{"compound": "LaNdCu₂O₄", "space_group": "P3̄m1", "method": "r2SCAN", "in-plane electron effective mass m*ab [m0]": 0.77, "c-axis electron effective mass [m0]": 1.2}
{"compound": "Dy2NiMnO6", "space_group": "P21/c", "method": "r2SCAN+U", "elastic modulus c44 [GPa]": 119, "elastic modulus c55 [GPa]": 88.7, "elastic modulus c66 [GPa]": 101, "elastic modulus c15 [GPa]": -0.4, "elastic modulus c25 [GPa]": -7.0, "elastic modulus c35 [GPa]": 12.4}
{"compound": "Sm₅Ge₃C", "space_group": "P6₃/mcm", "method": "r2SCAN", "orbital-resolved DOS at EF for Sm 5d (eV⁻¹ per Sm atom)": 0.81, "orbital-resolved DOS at EF for Ge 4s (eV⁻¹ per Ge atom)": 0.007, "orbital-resolved DOS at EF for Ge 4p (eV⁻¹ per Ge atom)": 0.84, "orbital-resolved DOS at EF for C 2p (eV⁻¹ per C atom)": 0.90}
{"compound": "Pd₃Pt₂Bi₂", "space_group": "C2/m", "method": "r2SCAN", "ε″ (interband, 0.5 eV)": 106, "ε″ (interband, 0.75 eV)": 51, "ε″ (interband, 1 eV)": 40, "ε″ (interband, 1.25 eV)": 34, "ε″ (interband, 1.5 eV)": 29, "ε″ (interband, 2 eV)": 21}
{"compound": "Sr₃GaP₃", "space_group": "Cmce", "method": "r2SCAN+rVV10", "CBM effective mass [m0]": 0.56}
{"compound": "Ba₂Pd₄ZnAs₃", "space_group": "P4̄m2", "method": "r2SCAN", "reflectivity at 450 nm [%]": 31, "reflectivity at 550 nm [%]": 44, "reflectivity at 633 nm [%]": 61, "reflectivity at 650 nm [%]": 60}
{"compound": "Pu3BiH3", "space_group": "Pm-3n", "method": "r2SCAN", "average Bader volume per Pu atom [Å3]": 23.5, "average Bader volume per Bi atom [Å3]": 39.4, "average Bader volume per H atom [Å3]": 6.6}
{"compound": "Ti₂TaAu", "space_group": "P4/mmm", "method": "r2SCAN", "ε″ (interband, 3 eV)": 15, "ε″ (interband, 5 eV)": 8.5}
{"compound": "Pb₂CoPuO₆", "space_group": "C2/m", "method": "r2SCAN+U", "E_f [eV atom⁻¹]": -1.89}
{"compound": "ZrIrAs", "space_group": "Imm2", "method": "r2SCAN", "Fermi-level density of states g(EF) in the presence of SOC [per eV per atom]": 0.33}
{"compound": "Tl₂HgNpCl₆", "space_group": "R3", "method": "r2SCAN+rVV10", "net magnetic moment μ [μB per atom]": 0.30}
{"compound": "LaCe2Ge", "space_group": "P21/m", "method": "r2SCAN", "mean atomic volume [Å³/atom]": 27.4}